Relaxed structures from a DFT study of these cases:
- a 2-atom Pt cluster on β-Si3N4(10-10) with 4.5 NH2 and 4.5 NH per nm²
- a single Pt adatom on β-Si3N4(10-10) with 4.5 NH2 and 4.5 NH per nm²
- a 3-atom Pt cluster on β-Si3N4(10-10) with 4.5 NH2 and 4.5 NH per nm²
- a 4-atom Pt cluster on β-Si3N4(10-10) with 4.5 NH2 and 4.5 NH per nm²
- a 5-atom Pt cluster on β-Si3N4(10-10) with 4.5 NH2 and 4.5 NH per nm²
- a 6-atom Pt cluster on β-Si3N4(10-10) with 4.5 NH2 and 4.5 NH per nm²

They can include metastable forms and reference structures, such as a clean host or a free molecule. Learned potentials proposed many of the starting structures, and made any amorphous part.

A slab (H30N54Pt4Si36), relaxed in r2SCAN+rVV10 with the first 48 atoms held:
124
Lattice="11.5584 0 0 -1.5723 11.451 0 0 0 27.6" pbc="T T F"
H 10.956 0.417 2
H 8.768 2.326 2
H 6.58 4.234 2
H 4.391 6.142 2
H 2.203 8.051 2
H 0.014 9.96 2
H 4.838 0.961 3.159
H 2.649 2.87 3.159
H 0.461 4.778 3.159
H 9.831 6.686 3.159
H 7.642 8.595 3.159
H 5.454 10.504 3.159
Si 10.872 0.317 3.477
Si 8.683 2.225 3.477
Si 6.495 4.134 3.477
Si 4.306 6.042 3.477
Si 2.118 7.951 3.477
Si -0.071 9.859 3.477
N 5.232 0.477 3.956
N 9.247 0.663 3.975
N 3.044 2.386 3.956
N 7.058 2.571 3.975
N 0.855 4.294 3.956
N 4.87 4.48 3.975
N 10.225 6.203 3.956
N 2.681 6.388 3.975
N 8.037 8.111 3.956
N 0.493 8.297 3.975
N 5.848 10.02 3.956
N 9.863 10.205 3.975
N 0.355 1.511 4.179
N 9.725 3.42 4.179
N 7.536 5.328 4.179
N 5.348 7.237 4.179
N 3.159 9.145 4.179
N 0.971 11.054 4.179
Si 1.998 1.186 4.629
Si -0.19 3.095 4.629
Si 9.18 5.004 4.629
Si 6.991 6.912 4.629
Si 4.803 8.82 4.629
Si 2.614 10.729 4.629
Si 6.138 1.516 4.997
Si 3.95 3.425 4.997
Si 1.761 5.333 4.997
Si -0.427 7.242 4.997
Si 8.943 9.15 4.997
Si 6.754 11.059 4.997
N 10.065 8.233 5.934
N 7.872 10.144 5.935
N 7.254 0.601 5.966
N 5.066 2.491 5.951
N 2.862 4.413 5.951
N 0.694 6.327 5.96
N 7.157 7.071 6.346
N 4.911 8.926 6.35
N 2.086 1.253 6.36
N -0.087 3.164 6.357
N 9.306 5.103 6.351
N 2.696 10.805 6.355
Si 3.2 0.333 7.318
Si 1.022 2.239 7.32
Si 10.408 4.162 7.301
Si 8.192 6.067 7.29
Si 6.017 7.961 7.29
Si 3.825 9.893 7.299
Si 10.197 8.368 7.644
Si 7.999 10.284 7.646
Si 7.364 0.72 7.703
Si 5.178 2.61 7.683
Si 2.976 4.531 7.683
Si 0.812 6.442 7.695
N 4.596 4.163 8.113
N 9.62 9.924 8.076
N 9.005 0.373 8.17
N 7.241 4.962 8.183
N 2.422 6.103 8.249
N 5.047 6.878 8.189
N 0.244 8.019 8.16
N 4.134 1.392 8.287
N 6.808 2.269 8.263
N 1.913 3.331 8.289
N -0.272 5.254 8.295
N 9.171 7.106 8.317
N 6.91 9.077 8.315
N 4.77 10.928 8.293
N 0.138 1.22 8.423
N 9.51 3.128 8.366
N 2.921 8.876 8.369
N 0.738 10.78 8.428
Si 7.888 3.521 8.837
Si 5.657 5.365 8.78
Si 3.527 7.323 8.839
Si 10.051 1.563 8.874
H 9.749 6.519 8.926
Si 1.294 9.194 8.873
Si -0.92 11.072 8.882
H 6.263 9.537 8.96
H 4.201 1.163 9.267
H 2.035 3.063 9.255
H -0.128 4.957 9.251
H 4.609 10.869 9.292
Pt 7.661 7.654 9.696
N 5.341 5.045 10.429
N -1.209 10.729 10.517
N 9.78 1.478 10.576
N 7.965 3.754 10.595
N 3.754 7.421 10.593
N 1.249 8.897 10.572
H 4.827 4.217 10.68
H 9.699 10 10.809
H 9.65 0.54 10.934
H 0.331 8.666 10.933
H 8.583 3.038 10.982
H 7.053 3.632 11.025
H 3.821 6.487 10.991
H 2.946 7.893 11.001
H 10.479 1.929 11.153
H 5.854 5.503 11.183
H 1.634 9.626 11.159
Pt 8.307 5.814 11.29
Pt 5.735 8.085 11.265
H -0.78 11.19 11.302
Pt 7.998 8.068 12.335

A slab (H30N54Pt4Si36, net moment 2 μB), relaxed in r2SCAN+rVV10 with the first 48 atoms held:
124
Lattice="11.5584 0 0 -1.5723 11.451 0 0 0 27.6" pbc="T T F"
H 10.956 0.417 2
H 8.768 2.326 2
H 6.58 4.234 2
H 4.391 6.142 2
H 2.203 8.051 2
H 0.014 9.96 2
H 4.838 0.961 3.159
H 2.649 2.87 3.159
H 0.461 4.778 3.159
H 9.831 6.686 3.159
H 7.642 8.595 3.159
H 5.454 10.504 3.159
Si 10.872 0.317 3.477
Si 8.683 2.225 3.477
Si 6.495 4.134 3.477
Si 4.306 6.042 3.477
Si 2.118 7.951 3.477
Si -0.071 9.859 3.477
N 5.232 0.477 3.956
N 9.247 0.663 3.975
N 3.044 2.386 3.956
N 7.058 2.571 3.975
N 0.855 4.294 3.956
N 4.87 4.48 3.975
N 10.225 6.203 3.956
N 2.681 6.388 3.975
N 8.037 8.111 3.956
N 0.493 8.297 3.975
N 5.848 10.02 3.956
N 9.863 10.205 3.975
N 0.355 1.511 4.179
N 9.725 3.42 4.179
N 7.536 5.328 4.179
N 5.348 7.237 4.179
N 3.159 9.145 4.179
N 0.971 11.054 4.179
Si 1.998 1.186 4.629
Si -0.19 3.095 4.629
Si 9.18 5.004 4.629
Si 6.991 6.912 4.629
Si 4.803 8.82 4.629
Si 2.614 10.729 4.629
Si 6.138 1.516 4.997
Si 3.95 3.425 4.997
Si 1.761 5.333 4.997
Si -0.427 7.242 4.997
Si 8.943 9.15 4.997
Si 6.754 11.059 4.997
N 7.253 0.587 5.94
N 2.871 4.412 5.945
N 0.685 6.325 5.946
N 7.875 10.139 5.947
N 5.067 2.507 5.951
N 10.062 8.242 5.953
N 2.099 1.274 6.352
N -0.079 3.19 6.357
N 9.3 5.096 6.362
N 7.115 7.014 6.361
N 4.923 8.937 6.355
N 2.722 10.819 6.35
Si 3.246 0.377 7.301
Si 1.057 2.285 7.308
Si 10.425 4.183 7.314
Si 8.251 6.111 7.309
Si 6.046 8.021 7.302
Si 3.852 9.919 7.313
Si 7.37 0.718 7.661
Si 5.186 2.638 7.687
Si 3 4.538 7.673
Si 0.813 6.451 7.669
Si 10.197 8.378 7.682
Si 8.012 10.277 7.669
N 9.013 0.397 8.127
N 6.849 2.307 8.107
N 4.657 4.251 8.119
N 2.45 6.119 8.135
N 0.273 8.025 8.158
N 9.651 9.962 8.174
N 4.149 1.438 8.28
N 1.959 3.343 8.302
N -0.231 5.247 8.317
N 9.165 7.161 8.305
N 6.979 9.067 8.274
N 0.767 10.776 8.341
N 4.758 10.98 8.302
N 0.124 1.26 8.359
N 9.522 3.158 8.405
N 7.349 5.071 8.384
N 5.132 6.995 8.361
N 2.953 8.882 8.381
Si 10.053 1.567 8.829
Si 7.87 3.486 8.8
Si 5.708 5.426 8.793
Si 3.487 7.306 8.829
Si 1.315 9.223 8.842
Si -0.838 11.169 8.819
H 0.146 4.786 9.137
H 9.5 6.729 9.155
H 4.394 11.152 9.233
H 4.043 1.357 9.298
H 2.147 3.011 9.255
H 6.93 8.927 9.271
N 9.832 1.335 10.527
N 3.343 7.046 10.531
N 7.628 3.328 10.562
N 5.726 5.394 10.572
N 1.087 9.152 10.555
N -0.832 11.138 10.589
H 9.279 0.575 10.888
H 8.032 2.45 10.88
H 6.566 5.83 10.943
H 4.922 5.91 10.939
H 2.727 6.327 10.887
H -0.459 10.246 10.932
H 1.233 8.251 10.984
H 9.822 11.334 11.001
Pt 2.1 1.194 11.146
Pt 5.545 3.361 11.08
H 8.111 4.045 11.098
H 1.592 9.867 11.078
H 10.39 1.792 11.235
H 3.505 7.779 11.204
Pt 4.574 1.142 11.743
Pt 3.212 3.284 11.907

A slab (H30N54Pt4Si36), relaxed in r2SCAN+rVV10 with the first 48 atoms held:
124
Lattice="11.5584 0 0 -1.5723 11.451 0 0 0 27.6" pbc="T T F"
H 10.956 0.417 2
H 8.768 2.326 2
H 6.58 4.234 2
H 4.391 6.142 2
H 2.203 8.051 2
H 0.014 9.96 2
H 4.838 0.961 3.159
H 2.649 2.87 3.159
H 0.461 4.778 3.159
H 9.831 6.686 3.159
H 7.642 8.595 3.159
H 5.454 10.504 3.159
Si 10.872 0.317 3.477
Si 8.683 2.225 3.477
Si 6.495 4.134 3.477
Si 4.306 6.042 3.477
Si 2.118 7.951 3.477
Si -0.071 9.859 3.477
N 5.232 0.477 3.956
N 9.247 0.663 3.975
N 3.044 2.386 3.956
N 7.058 2.571 3.975
N 0.855 4.294 3.956
N 4.87 4.48 3.975
N 10.225 6.203 3.956
N 2.681 6.388 3.975
N 8.037 8.111 3.956
N 0.493 8.297 3.975
N 5.848 10.02 3.956
N 9.863 10.205 3.975
N 0.355 1.511 4.179
N 9.725 3.42 4.179
N 7.536 5.328 4.179
N 5.348 7.237 4.179
N 3.159 9.145 4.179
N 0.971 11.054 4.179
Si 1.998 1.186 4.629
Si -0.19 3.095 4.629
Si 9.18 5.004 4.629
Si 6.991 6.912 4.629
Si 4.803 8.82 4.629
Si 2.614 10.729 4.629
Si 6.138 1.516 4.997
Si 3.95 3.425 4.997
Si 1.761 5.333 4.997
Si -0.427 7.242 4.997
Si 8.943 9.15 4.997
Si 6.754 11.059 4.997
N 5.069 2.493 5.939
N 2.877 4.412 5.942
N 0.677 6.322 5.941
N 7.264 0.594 5.953
N 10.056 8.242 5.955
N 7.877 10.15 5.958
N 2.131 1.285 6.337
N -0.08 3.215 6.338
N 9.289 5.104 6.359
N 7.093 6.996 6.369
N 4.913 8.912 6.371
N 2.729 10.824 6.358
Si 3.26 0.395 7.308
Si 1.068 2.301 7.257
Si 10.44 4.213 7.308
Si 8.231 6.093 7.32
Si 6.043 8.004 7.325
Si 3.851 9.916 7.32
Si 7.379 0.728 7.68
Si 5.186 2.629 7.663
Si 3 4.542 7.68
Si 0.809 6.449 7.664
Si 10.178 8.36 7.684
Si 8.004 10.28 7.686
N 6.835 2.305 8.142
N 4.676 4.231 8.066
N 2.466 6.161 8.069
N 0.259 8.033 8.146
N 9.017 0.403 8.201
N 0.105 1.203 8.185
N 9.636 9.937 8.209
N 4.156 1.44 8.307
N 1.959 3.339 8.253
N -0.223 5.258 8.312
N 9.141 7.153 8.318
N 6.974 9.064 8.287
N 4.771 10.974 8.294
N 9.513 3.173 8.357
N 7.338 5.07 8.421
N 5.154 6.99 8.448
N 2.954 8.899 8.423
N 0.774 10.791 8.355
Si 10.107 1.62 8.762
Si 7.877 3.481 8.834
Si 5.679 5.386 8.819
Si 3.492 7.298 8.821
Si 1.302 9.215 8.834
Si -0.846 11.171 8.764
H 9.502 6.698 9.147
H 7.108 8.779 9.246
H 4.442 11.093 9.242
H 3.84 1.593 9.281
H 1.877 3.217 9.271
H 0.003 4.945 9.273
N 10.243 1.644 10.547
N 7.682 3.273 10.54
N 1.125 8.992 10.54
N -0.832 11.306 10.549
N 5.425 5.167 10.566
N 3.315 7.012 10.568
H 9.67 2.401 10.905
H 7.253 2.45 10.932
H 5.922 4.331 10.873
H 2.419 7.386 10.878
H 0.378 8.441 10.932
H -0.004 10.839 10.903
H 9.924 0.812 11.033
Pt 0.793 1.99 11.046
Pt 3.31 4.876 10.968
H 9.947 10.878 11.038
H 5.787 5.926 11.136
H 4.02 7.472 11.136
H 8.143 3.844 11.234
H 1.641 9.51 11.235
Pt 3.174 2.466 11.557
Pt 0.938 4.415 11.553

A slab (H30N54Pt4Si36), relaxed in r2SCAN+rVV10 with the first 48 atoms held:
124
Lattice="11.5584 0 0 -1.5723 11.451 0 0 0 27.6" pbc="T T F"
H 10.956 0.417 2
H 8.768 2.326 2
H 6.58 4.234 2
H 4.391 6.142 2
H 2.203 8.051 2
H 0.014 9.96 2
H 4.838 0.961 3.159
H 2.649 2.87 3.159
H 0.461 4.778 3.159
H 9.831 6.686 3.159
H 7.642 8.595 3.159
H 5.454 10.504 3.159
Si 10.872 0.317 3.477
Si 8.683 2.225 3.477
Si 6.495 4.134 3.477
Si 4.306 6.042 3.477
Si 2.118 7.951 3.477
Si -0.071 9.859 3.477
N 5.232 0.477 3.956
N 9.247 0.663 3.975
N 3.044 2.386 3.956
N 7.058 2.571 3.975
N 0.855 4.294 3.956
N 4.87 4.48 3.975
N 10.225 6.203 3.956
N 2.681 6.388 3.975
N 8.037 8.111 3.956
N 0.493 8.297 3.975
N 5.848 10.02 3.956
N 9.863 10.205 3.975
N 0.355 1.511 4.179
N 9.725 3.42 4.179
N 7.536 5.328 4.179
N 5.348 7.237 4.179
N 3.159 9.145 4.179
N 0.971 11.054 4.179
Si 1.998 1.186 4.629
Si -0.19 3.095 4.629
Si 9.18 5.004 4.629
Si 6.991 6.912 4.629
Si 4.803 8.82 4.629
Si 2.614 10.729 4.629
Si 6.138 1.516 4.997
Si 3.95 3.425 4.997
Si 1.761 5.333 4.997
Si -0.427 7.242 4.997
Si 8.943 9.15 4.997
Si 6.754 11.059 4.997
N 5.068 2.507 5.949
N 2.865 4.409 5.942
N 0.68 6.314 5.942
N 10.064 8.242 5.934
N 7.869 10.141 5.943
N 7.255 0.605 5.952
N 2.118 1.271 6.361
N -0.073 3.179 6.359
N 9.297 5.086 6.364
N 7.101 7 6.355
N 4.925 8.907 6.36
N 2.737 10.814 6.359
Si 3.248 0.356 7.312
Si 1.057 2.27 7.311
Si 10.424 4.163 7.311
Si 8.197 6.069 7.292
Si 6.041 7.989 7.324
Si 3.857 9.893 7.316
Si 7.381 0.73 7.682
Si 5.195 2.647 7.679
Si 3.002 4.557 7.667
Si 0.837 6.468 7.66
Si 10.204 8.393 7.652
Si 7.995 10.261 7.67
N 9.022 0.388 8.143
N 4.631 4.224 8.116
N 2.457 6.139 8.139
N 0.274 8.045 8.1
N 9.651 9.961 8.121
N 6.838 2.309 8.186
N 4.153 1.432 8.296
N 1.944 3.357 8.288
N 7.308 5.037 8.343
N -0.251 5.279 8.29
N 9.226 7.088 8.296
N 7.005 9.023 8.292
N 4.776 10.962 8.298
N 0.149 1.241 8.383
N 9.535 3.144 8.404
N 5.148 6.956 8.384
N 2.967 8.872 8.396
N 0.78 10.77 8.386
H 9.981 6.397 8.526
Si 10.064 1.561 8.85
Si -0.85 11.125 8.819
Si 7.902 3.51 8.861
Si 5.688 5.377 8.865
Si 3.527 7.294 8.881
Si 1.332 9.183 8.859
H 4.403 1.065 9.204
H 2.131 3.05 9.232
H 7.275 8.649 9.214
H 5.028 10.589 9.204
H -0.126 5.011 9.26
Pt 8.903 7.358 10.382
N 5.604 5.031 10.536
N 1.199 8.89 10.534
N 9.851 1.381 10.553
N 7.852 3.431 10.638
N 3.487 7.017 10.571
N -0.879 11.086 10.621
H 8.319 2.571 10.937
H 6.872 3.441 10.932
H 4.686 5.185 10.935
H 0.273 8.72 10.95
H 0.306 0.51 10.967
H 9.743 0.451 10.951
H 2.607 7.235 11.02
H 0.079 11.001 10.956
H 6.326 5.481 11.115
H 4.261 7.382 11.112
H 10.299 2.017 11.201
H 1.827 9.325 11.194
Pt 8.591 5.187 11.526
Pt 9.684 9.441 11.485
Pt 8.846 7.407 12.805

A slab (H30N54Pt4Si36), relaxed in r2SCAN+rVV10 with the first 48 atoms held:
124
Lattice="11.5584 0 0 -1.5723 11.451 0 0 0 27.6" pbc="T T F"
H 10.956 0.417 2
H 8.768 2.326 2
H 6.58 4.234 2
H 4.391 6.142 2
H 2.203 8.051 2
H 0.014 9.96 2
H 4.838 0.961 3.159
H 2.649 2.87 3.159
H 0.461 4.778 3.159
H 9.831 6.686 3.159
H 7.642 8.595 3.159
H 5.454 10.504 3.159
Si 10.872 0.317 3.477
Si 8.683 2.225 3.477
Si 6.495 4.134 3.477
Si 4.306 6.042 3.477
Si 2.118 7.951 3.477
Si -0.071 9.859 3.477
N 5.232 0.477 3.956
N 9.247 0.663 3.975
N 3.044 2.386 3.956
N 7.058 2.571 3.975
N 0.855 4.294 3.956
N 4.87 4.48 3.975
N 10.225 6.203 3.956
N 2.681 6.388 3.975
N 8.037 8.111 3.956
N 0.493 8.297 3.975
N 5.848 10.02 3.956
N 9.863 10.205 3.975
N 0.355 1.511 4.179
N 9.725 3.42 4.179
N 7.536 5.328 4.179
N 5.348 7.237 4.179
N 3.159 9.145 4.179
N 0.971 11.054 4.179
Si 1.998 1.186 4.629
Si -0.19 3.095 4.629
Si 9.18 5.004 4.629
Si 6.991 6.912 4.629
Si 4.803 8.82 4.629
Si 2.614 10.729 4.629
Si 6.138 1.516 4.997
Si 3.95 3.425 4.997
Si 1.761 5.333 4.997
Si -0.427 7.242 4.997
Si 8.943 9.15 4.997
Si 6.754 11.059 4.997
N 5.058 2.501 5.944
N 2.866 4.399 5.942
N 0.704 6.343 5.927
N 10.049 8.23 5.946
N 7.249 0.6 5.951
N 7.866 10.144 5.951
N 2.132 1.288 6.375
N -0.078 3.155 6.352
N 9.289 5.076 6.352
N 7.125 6.998 6.356
N 4.925 8.905 6.364
N 2.736 10.818 6.364
Si 3.229 0.339 7.32
Si 1.013 2.244 7.309
Si 10.419 4.163 7.317
Si 8.238 6.064 7.313
Si 6.061 7.984 7.302
Si 3.862 9.906 7.31
Si 7.381 0.732 7.681
Si 5.182 2.626 7.664
Si 3.002 4.571 7.65
Si 0.789 6.415 7.667
Si 10.164 8.337 7.674
Si 7.989 10.271 7.682
N 4.614 4.195 8.129
N 2.488 6.154 8.076
N 0.249 8.011 8.117
N 9.003 0.388 8.177
N 6.795 2.294 8.168
N -0.174 5.171 8.246
N 9.619 9.916 8.161
N 4.106 1.44 8.32
N 9.486 3.105 8.324
N 9.145 7.12 8.315
N 6.945 9.055 8.313
N 4.753 10.975 8.315
N 0.147 1.191 8.353
N 1.934 3.349 8.385
N 7.319 5.034 8.373
N 5.163 6.935 8.355
N 2.959 8.877 8.393
N 0.778 10.747 8.402
Si 7.89 3.46 8.848
Si 5.692 5.353 8.827
Si 3.535 7.304 8.784
Si 1.307 9.153 8.81
Si 10.086 1.569 8.867
H 2.547 2.742 8.937
Si -0.87 11.081 8.859
H 4.482 0.997 9.15
H 7.319 8.6 9.137
H 5.14 10.517 9.13
H 9.481 6.703 9.182
Pt 0.736 4.355 9.875
N 5.472 5.144 10.523
N 10.105 1.341 10.572
N 7.876 3.218 10.553
N 3.54 7.308 10.579
N 1.185 8.829 10.57
N -0.881 10.828 10.568
H 4.763 4.525 10.895
H 4.198 6.604 10.925
H 3.848 8.211 10.932
H 0.232 9.067 10.864
H 9.209 1.566 10.992
H 10.807 1.938 11.008
H 6.978 3.299 11.006
H 9.763 11.031 10.964
H 8.56 3.777 11.056
H 1.779 9.441 11.127
H -0.221 11.424 11.059
H 6.174 5.394 11.201
Pt 1.621 6.816 11.178
H 9.761 6.264 11.303
Pt -0.468 5.523 11.74
Pt 1.888 4.497 12.114

A slab (H30N54Pt4Si36, net moment 2 μB), relaxed in PBEsol with the first 48 atoms held:
124
Lattice="11.5584 0 0 -1.5723 11.451 0 0 0 27.6" pbc="T T F"
H 10.956 0.417 2
H 8.768 2.326 2
H 6.58 4.234 2
H 4.391 6.142 2
H 2.203 8.051 2
H 0.014 9.96 2
H 4.838 0.961 3.159
H 2.649 2.87 3.159
H 0.461 4.778 3.159
H 9.831 6.686 3.159
H 7.642 8.595 3.159
H 5.454 10.504 3.159
Si 10.872 0.317 3.477
Si 8.683 2.225 3.477
Si 6.495 4.134 3.477
Si 4.306 6.042 3.477
Si 2.118 7.951 3.477
Si -0.071 9.859 3.477
N 5.232 0.477 3.956
N 9.247 0.663 3.975
N 3.044 2.386 3.956
N 7.058 2.571 3.975
N 0.855 4.294 3.956
N 4.87 4.48 3.975
N 10.225 6.203 3.956
N 2.681 6.388 3.975
N 8.037 8.111 3.956
N 0.493 8.297 3.975
N 5.848 10.02 3.956
N 9.863 10.205 3.975
N 0.355 1.511 4.179
N 9.725 3.42 4.179
N 7.536 5.328 4.179
N 5.348 7.237 4.179
N 3.159 9.145 4.179
N 0.971 11.054 4.179
Si 1.998 1.186 4.629
Si -0.19 3.095 4.629
Si 9.18 5.004 4.629
Si 6.991 6.912 4.629
Si 4.803 8.82 4.629
Si 2.614 10.729 4.629
Si 6.138 1.516 4.997
Si 3.95 3.425 4.997
Si 1.761 5.333 4.997
Si -0.427 7.242 4.997
Si 8.943 9.15 4.997
Si 6.754 11.059 4.997
N 7.255 0.589 5.946
N 5.068 2.508 5.959
N 2.871 4.412 5.953
N 0.689 6.329 5.951
N 10.066 8.247 5.957
N 7.877 10.143 5.952
N 2.104 1.278 6.359
N -0.072 3.194 6.365
N 9.307 5.1 6.369
N 7.121 7.016 6.366
N 4.931 8.942 6.362
N 2.727 10.819 6.355
Si 3.259 0.387 7.312
Si 1.069 2.295 7.323
Si 10.434 4.191 7.326
Si 8.262 6.123 7.321
Si 6.056 8.027 7.313
Si 3.862 9.928 7.327
Si 7.378 0.725 7.671
Si 5.194 2.645 7.703
Si 3.007 4.546 7.684
Si 0.819 6.459 7.678
Si 10.202 8.387 7.692
Si 8.023 10.284 7.678
N 9.024 0.406 8.138
N 6.861 2.317 8.12
N 4.666 4.263 8.126
N 2.458 6.129 8.15
N 0.28 8.033 8.169
N 9.662 9.973 8.187
N 4.153 1.446 8.304
N 1.958 3.357 8.335
N 9.185 7.158 8.34
N 7.002 9.062 8.292
N 4.767 10.987 8.325
N 0.137 1.275 8.39
N 9.534 3.169 8.431
N 7.362 5.084 8.405
N -0.224 5.254 8.351
N 5.145 7.004 8.387
N 2.965 8.892 8.411
N 0.779 10.783 8.358
Si 7.878 3.497 8.826
Si 5.72 5.429 8.822
Si -0.824 11.181 8.845
Si 10.06 1.575 8.854
Si 3.5 7.313 8.855
Si 1.323 9.228 8.866
H 0.257 4.716 9.08
H 9.668 6.619 9.067
H 4.067 1.345 9.343
H 2.182 3.004 9.289
H 7.062 8.826 9.279
H 4.39 11.171 9.261
N 9.819 1.335 10.56
N 7.651 3.351 10.6
N 5.726 5.412 10.608
N 3.362 7.032 10.567
N 1.076 9.164 10.586
N -0.828 11.13 10.623
H 9.263 0.557 10.906
H 8.109 2.48 10.917
H 4.894 5.939 10.948
H 2.72 6.312 10.905
H -0.456 10.209 10.945
H 6.567 5.87 10.98
H 1.238 8.257 11.024
H 9.814 11.351 11.031
Pt 2.16 1.103 11.145
Pt 5.582 3.382 11.059
H 8.127 4.104 11.114
H 1.575 9.906 11.103
H 3.494 7.784 11.241
H 10.389 1.783 11.279
Pt 4.629 1.15 11.682
Pt 3.223 3.25 11.817

A slab (H30N54Pt4Si36, net moment 2 μB), relaxed in rev-vdW-DF2 with the first 48 atoms held:
124
Lattice="11.5584 0 0 -1.5723 11.451 0 0 0 27.6" pbc="T T F"
H 10.956 0.417 2
H 8.768 2.326 2
H 6.58 4.234 2
H 4.391 6.142 2
H 2.203 8.051 2
H 0.014 9.96 2
H 4.838 0.961 3.159
H 2.649 2.87 3.159
H 0.461 4.778 3.159
H 9.831 6.686 3.159
H 7.642 8.595 3.159
H 5.454 10.504 3.159
Si 10.872 0.317 3.477
Si 8.683 2.225 3.477
Si 6.495 4.134 3.477
Si 4.306 6.042 3.477
Si 2.118 7.951 3.477
Si -0.071 9.859 3.477
N 5.232 0.477 3.956
N 9.247 0.663 3.975
N 3.044 2.386 3.956
N 7.058 2.571 3.975
N 0.855 4.294 3.956
N 4.87 4.48 3.975
N 10.225 6.203 3.956
N 2.681 6.388 3.975
N 8.037 8.111 3.956
N 0.493 8.297 3.975
N 5.848 10.02 3.956
N 9.863 10.205 3.975
N 0.355 1.511 4.179
N 9.725 3.42 4.179
N 7.536 5.328 4.179
N 5.348 7.237 4.179
N 3.159 9.145 4.179
N 0.971 11.054 4.179
Si 1.998 1.186 4.629
Si -0.19 3.095 4.629
Si 9.18 5.004 4.629
Si 6.991 6.912 4.629
Si 4.803 8.82 4.629
Si 2.614 10.729 4.629
Si 6.138 1.516 4.997
Si 3.95 3.425 4.997
Si 1.761 5.333 4.997
Si -0.427 7.242 4.997
Si 8.943 9.15 4.997
Si 6.754 11.059 4.997
N 7.254 0.588 5.951
N 5.068 2.509 5.963
N 2.872 4.412 5.957
N 0.685 6.325 5.956
N 10.062 8.242 5.962
N 7.875 10.139 5.956
N 2.101 1.275 6.363
N -0.076 3.191 6.368
N 9.302 5.097 6.372
N 7.117 7.016 6.37
N 4.924 8.939 6.365
N 2.722 10.819 6.361
Si 3.256 0.387 7.323
Si 1.067 2.296 7.33
Si 10.434 4.192 7.335
Si 8.26 6.122 7.328
Si 6.055 8.031 7.321
Si 3.86 9.929 7.334
Si 7.383 0.733 7.678
Si 5.199 2.653 7.707
Si 3.014 4.553 7.691
Si 0.825 6.465 7.686
Si 10.211 8.393 7.697
Si 8.025 10.291 7.684
N 9.031 0.416 8.142
N 6.867 2.328 8.13
N 4.675 4.271 8.142
N 2.467 6.139 8.154
N 0.29 8.045 8.172
N 9.668 9.981 8.188
N 4.159 1.45 8.31
N 1.971 3.356 8.332
N -0.221 5.261 8.345
N 9.176 7.175 8.331
N 6.99 9.08 8.299
N 4.769 10.992 8.329
N 0.143 1.282 8.413
N 7.368 5.093 8.432
N 5.149 7.016 8.41
N 2.971 8.903 8.434
N 0.785 10.796 8.394
N 9.542 3.178 8.456
Si 7.885 3.503 8.848
Si 5.724 5.442 8.844
Si 10.065 1.581 8.876
Si 3.501 7.322 8.877
Si 1.327 9.235 8.891
Si -0.825 11.184 8.869
H 0.15 4.798 9.177
H 9.504 6.744 9.195
H 4.061 1.359 9.34
H 2.15 3.03 9.299
H 6.933 8.941 9.306
H 4.409 11.155 9.275
N 9.816 1.324 10.578
N 7.641 3.342 10.623
N 5.735 5.417 10.634
N 3.346 7.039 10.587
N 1.072 9.136 10.608
N -0.852 11.121 10.651
H 9.245 0.556 10.921
H 8.057 2.458 10.941
H 2.718 6.31 10.93
H 4.919 5.942 10.991
H 6.58 5.863 11.011
H 1.201 8.216 11.026
H -0.489 10.211 10.983
H 9.784 11.319 11.047
Pt 5.557 3.378 11.141
Pt 2.096 1.152 11.234
H 8.132 4.069 11.158
H 1.58 9.842 11.157
H 10.368 1.777 11.306
H 3.493 7.778 11.27
Pt 4.59 1.137 11.796
Pt 3.196 3.287 11.959
